{"compound": "Li2HfTiIr2Ge2", "space_group": "P-4m2, #115", "method": "r2SCAN meta-GGA", "in-plane (ab) electron effective mass [mₑ]": 1.1, "c-axis electron effective mass [mₑ]": 0.61}
{"compound": "ZrO2", "space_group": "C2/m, #12", "method": "r2SCAN meta-GGA", "electron effective mass along a direction 4° from [101] [mₑ]": 0.99, "electron m* (∥ b) [mₑ]": 2.0, "[10−1]-direction electron mass [mₑ]": 2.2}
{"compound": "BaCr10S16", "space_group": "P-1, #2", "method": "r2SCAN meta-GGA", "electron effective mass along a direction 20° from [11−1] [mₑ]": 2.1, "electron effective mass along a direction 12° from [1−11] [mₑ]": 2.5, "electron effective mass along a direction 16° from [011] [mₑ]": 3.1}
{"compound": "K2MgSiSe4", "space_group": "I-42m, #121", "method": "r2SCAN+rVV10", "in-plane (ab) electron effective mass [mₑ]": 0.51, "c-axis electron effective mass [mₑ]": 0.64}
{"compound": "Li4CrVO6", "space_group": "C2, #5", "method": "r2SCAN+U", "electron effective mass along a direction 6° from [101] [mₑ]": 6.7, "electron effective mass along a direction 6° from [10−1] [mₑ]": 9.6, "electron m* (∥ b) [mₑ]": 19}
{"compound": "CoAt2", "space_group": "I-42d, #122", "method": "r2SCAN+rVV10", "in-plane (ab) electron effective mass [mₑ]": 4.5, "c-axis electron effective mass [mₑ]": 6.0}
{"compound": "CdIrF6", "space_group": "R-3, #148", "method": "r2SCAN meta-GGA", "in-plane (ab) electron effective mass [mₑ]": 39, "c-axis electron effective mass [mₑ]": 9.2}
{"compound": "PbMgSn2Cl8", "space_group": "P2/m, #10", "method": "r2SCAN+rVV10", "effective mass m_n* for electrons 11° away from the c axis [mₑ]": 0.84, "electron m* (∥ b) [mₑ]": 0.87, "CB effective mass m_e* at 11° from the a* direction [mₑ]": 1.6}
{"compound": "CsNpTeSe", "space_group": "R3m, #160", "method": "r2SCAN+rVV10", "in-plane (ab) electron effective mass [mₑ]": 0.45, "c-axis electron effective mass [mₑ]": 1.4}
{"compound": "La2AuGaTe5", "space_group": "Cmc2_1, #36", "method": "r2SCAN+rVV10", "effective electron mass in the a direction [mₑ]": 0.15, "electron m* (∥ b) [mₑ]": 0.19, "c-axis electron effective mass [mₑ]": 0.40}
{"compound": "ZnNi3O7", "space_group": "R-3, #148", "method": "r2SCAN+U", "in-plane (ab) electron effective mass [mₑ]": 1.9, "c-axis electron effective mass [mₑ]": 2.1}
{"compound": "Rb5CuCl6", "space_group": "C2/m, #12", "method": "r2SCAN+rVV10", "electron effective mass along a direction 3° from [10−1] [mₑ]": 0.40, "electron effective mass along a direction 3° from [101] [mₑ]": 0.54, "electron m* (∥ b) [mₑ]": 0.55}
{"compound": "TiSnTe6", "space_group": "C2/m, #12", "method": "r2SCAN+rVV10", "electron m* (∥ b) [mₑ]": 0.20, "effective mass m_n* for electrons 8° away from the c axis [mₑ]": 0.27, "CB effective mass m_e* at 8° from the a* direction [mₑ]": 1.1}
{"compound": "FrMnGaF6", "space_group": "Imma, #74", "method": "r2SCAN+U", "effective electron mass in the a direction [mₑ]": 0.46, "electron m* (∥ b) [mₑ]": 0.48, "c-axis electron effective mass [mₑ]": 0.48}
{"compound": "K3PH6", "space_group": "Cmc2_1, #36", "method": "r2SCAN meta-GGA", "c-axis electron effective mass [mₑ]": 0.82, "electron m* (∥ b) [mₑ]": 1.2, "effective electron mass in the a direction [mₑ]": 1.5}
{"compound": "Sr2InNbO6", "space_group": "C2/m, #12", "method": "r2SCAN meta-GGA", "m_e* at 20° from the ab-plane normal [mₑ]": 0.77, "electron m* (∥ b) [mₑ]": 0.97, "[10−1]-direction electron mass [mₑ]": 1.0}
{"compound": "Mg2InTaN4", "space_group": "I-42m", "method": "r2SCAN meta-GGA", "in-plane (ab) electron effective mass [mₑ]": 0.52, "c-axis electron effective mass [mₑ]": 4.0}
{"compound": "SrAg2ZnF6", "space_group": "P21/c", "method": "r2SCAN meta-GGA", "electron m* (∥ b) [mₑ]": 0.48, "electron effective mass at 16° from the a axis [mₑ]": 0.49, "m_e* at 16° from the ab-plane normal [mₑ]": 0.52}
{"compound": "RbTl(HF2)2", "space_group": "I422, #97", "method": "r2SCAN meta-GGA", "in-plane (ab) electron effective mass [mₑ]": 1.5, "c-axis electron effective mass [mₑ]": 0.98}
{"compound": "PbMgS2", "space_group": "R-3m", "method": "r2SCAN meta-GGA", "in-plane (ab) electron effective mass [mₑ]": 0.49, "c-axis electron effective mass [mₑ]": 0.22}
{"compound": "Tl2InVBr6", "space_group": "P-1, #2", "method": "r2SCAN+U+rVV10", "electron effective mass at 4° from the a axis [mₑ]": 1.5, "m_e* at 17° from the (010) plane normal [mₑ]": 5.6}
{"compound": "C20H20N2NiO10", "space_group": "P-1, #2", "method": "r2SCAN+rVV10", "electron effective mass at 10° from the a axis [mₑ]": 2.7, "m_e* at 17° from the (010) plane normal [mₑ]": 9.5, "electron effective mass along a direction 23° from [1−11] [mₑ]": 32}
{"compound": "KPaWO6", "space_group": "Imma, #74", "method": "r2SCAN meta-GGA", "effective electron mass in the a direction [mₑ]": 0.65, "c-axis electron effective mass [mₑ]": 1.1, "electron m* (∥ b) [mₑ]": 2.1}
{"compound": "C10H14O4", "space_group": "C2, #5", "method": "r2SCAN+rVV10", "effective electron mass in the a direction [mₑ]": 3.6, "electron m* (∥ b) [mₑ]": 4.0, "electron effective mass perpendicular to the ab plane [mₑ]": 28}